KBaSb (110) (space group F-43m), slab thickness = 8.6 Å | DFT-HSE06 | avg. NN distance r_NN: 3.479 Å | slab thickness d between the centres of the outermost atoms: 6.329 Å | shortest interatomic distance: 3.409 Å
K2TiBr4I2 (space group C2/m), Nb replacing Ti (NbTi), 1 out of 4 | AM05 | cell spin magnetic moment: 0.999 μ_B | max. atomic spin moment m_s: 0.668 μ_B
IrCo3Ni2 (11-20) (space group P3m1), slab thickness = 3.8 Å | DFT-PBEsol | computed band gap: 0.00 eV
Sc2AgAuSn2S8 (space group Imm2) | DFT-PBEsol | S-wave velocity of the polycrystalline material: 2.174 km/s | Debye temperature derived from elastic moduli: 262.1 K
Cs3Ag2Cl3Br2 (space group I4/mmm) | mTASK | directional harmonic mean hole mass ⟨1/m_h*⟩⁻¹: 1.134 mₑ
Hf3Se4 (110) (space group C2/m), slab thickness = 13.7 Å | rev-vdW-DF2 | workfunction: 4.36 eV
TaFeGe (10-10) (space group P-62m), slab thickness = 5.4 Å | DFT-PBEsol | workfunction: 4.22 eV
La3Ru2 (space group R-3c) | DFT-PBEsol | density of states within about 0.4 eV of the Fermi energy: 0.691 states/eV per atom
LaY5Bi6 (space group C2/m) | DFT-HSE06 | density of states within about 0.4 eV of the Fermi energy: 0.099 states/eV per atom
Ta3W3Mo (space group Cm), Bi replacing W (BiW) (site 1 of 3), 1 out of 12 | DFT-HSE06 | substitution energy: 2.83 eV
Rh2AgZn3 (space group Cmmm), neutral Ag monovacancy (VAg), 24-atom simulation cell | DFT-PBEsol | density of states within about 0.4 eV of the Fermi energy: 0.282 states/eV per atom
SnGe2SiSe8 (space group P2), In replacing Ge (InGe) (site 2 of 2), 1 out of 8 | BEEF-vdW (remark: doubtful: the moment doesn't fit the electron count, so bands are partly filled on this k-mesh) | cell spin magnetic moment: 0.801 μ_B | max. atomic spin moment m_s: 0.065 μ_B
HfPt3S8 (space group C2/m), sheet, 1 layer | HISS | computed minimum direct band gap: 2.534 eV | directional harmonic mean hole mass ⟨1/m_h*⟩⁻¹: 0.813 mₑ
Mg5PdAg4 (101) (space group P4/mmm), slab thickness = 12.7 Å | DFT-PBEsol | computed band gap: 0.00 eV
Bi4Te4SeS (space group P2/m) | r2SCAN+D3(BJ) | CBM effective mass: 0.11 mₑ
RbAgO2 (space group Cmcm) | DFT-HSE06 | computed minimum direct band gap: 3.257 eV
Co5Ni2 (001) (space group C2/m), slab thickness = 10.8 Å | DFT-PBEsol | workfunction: 4.37 eV
BeHg3Te4 (space group P-43m) | DFT-PBEsol | lattice parameter a: 6.275 Å | density: 7.535 g/cm^3 | avg. NN distance r_NN: 2.595 Å | nearest-neighbor distance averaged over Te atoms: 2.465 Å
Ni3Sb (space group Pm-3n), neutral O interstitial, 32-atom cell | DFT-HSE06 (remark: doubtful: the average over energy may be far from the value at the Fermi level itself, and can even change the other way) | density of states within about 0.4 eV of the Fermi energy: 0.475 states/eV per atom
Sc6PdSi2 (space group P31m), neutral Pd-on-Sc antisite (PdSc) (4-fold site), 27-atom simulation cell | DFT-r2SCAN | density of states within about 0.4 eV of the Fermi energy: 0.996 states/eV per atom
K4Pd2H6BrCl (space group Imm2) | DFT-HSE06 | density: 2.926 g/cm^3 | avg. NN distance r_NN: 2.075 Å | lattice parameter a: 7.888 Å | unit-cell parameter b: 9.340 Å | unit-cell parameter c: 7.560 Å | nearest-neighbor distance averaged over Cl atoms: 2.451 Å
Ta4Nb (space group I4/m), neutral Ta-on-Nb antisite (TaNb), 25-atom simulation cell | TM | density of states within about 0.4 eV of the Fermi energy: 1.339 states/eV per atom
MoIr2 (001) (space group I41/amd), slab thickness = 11.5 Å | HLE17 | density of states within about 0.2 eV of the Fermi energy: 0.995 states/eV per atom
RuP3 (space group P-1) | DFT (LDA) (remark: doubtful: it includes the strain energy of another functional's geometry) | enthalpy of formation: -0.60 eV/atom
V4WRu (100) (space group Cmmm), slab thickness = 8.4 Å | DFT-HSE06 | computed band gap: 0.00 eV
YCuAl2 (space group C2/m), neutral Cu monovacancy (VCu) (site 2 of 2), 36-atom cell, μ_i = μ_i(pure element) | DFT-PBEsol | defect formation energy: 1.06 eV
Li7NbO6 (space group R3), neutral Li vacancy (site 2 of 3), 28-atom cell, from the pure elements | DFT-r2SCAN | defect formation energy: 4.05 eV
ZrAuGa2 (space group P4/mmm), Al replacing Ga (AlGa), 1 out of 16 | r2SCAN+SOC | density of states within about 0.4 eV of the Fermi energy: 0.365 states/eV per atom
Ag2V3S6Te (space group P-62m) | DFT-HSE06 | density of states within about 0.4 eV of the Fermi energy: 0.329 states/eV per atom
δ′-dititanium nitride (space group I41/amd), W replacing Ti (WTi), 1 out of 20 | r2SCAN-L (remark: doubtful: it includes the strain energy of another functional's geometry) | substitution energy: 1.71 eV
ScFeO3 (space group Pnma) | DFT-r2SCAN | density: 4.777 g/cm^3 | avg. NN distance r_NN: 2.007 Å | lattice parameter a: 5.392 Å | unit-cell parameter b: 7.582 Å | unit-cell parameter c: 5.061 Å | mean Fe–neighbor distance (6 nearest neighbors): 2.015 Å
rutile GeO2 (space group P42/mnm), B substituting for Ge, 6.25% B | DFT-r2SCAN | cell spin magnetic moment: 1 μ_B | max. atomic spin moment m_s: 0.228 μ_B